{"compound": "orthorhombic BaGa2O4", "space_group": "Cmc21", "method": "r2SCAN", "Ba 5p orbital occupancy per atom": 5.9, "DOS-weighted average of E − E_VBM over occupied Ba 5p states [eV]": -10.02, "Ga 4s orbital occupancy per atom": 0.5, "DOS-weighted average of E − E_VBM over occupied Ga 4s states [eV]": -5.00, "Ga 4p orbital occupancy per atom": 0.8, "DOS-weighted average of E − E_VBM over occupied Ga 4p states [eV]": -2.88}